Computed values

[r2SCAN+rVV10 and r2SCAN] Na3Sr3GaP4 [P6_3mc, #186]: elastic constant C11 = 75.8 GPa, elastic constant C12 = 26.6 GPa, elastic constant C13 = 21.8 GPa, elastic constant C33 = 85.3 GPa, elastic constant C44 = 26.7 GPa
[HSE06 with spin–orbit coupling] cubic hafnium(IV) nitride, n-type carriers: thermopower at 600 K for a doping level of 1e+18 cm⁻³ = -523 uV/K, thermopower at 600 K for a doping level of 1e+19 cm⁻³ = -326 uV/K, thermopower at 600 K for a doping level of 1e+20 cm⁻³ = -146 uV/K, thermopower at 600 K for a doping level of 1e+21 cm⁻³ = -42 uV/K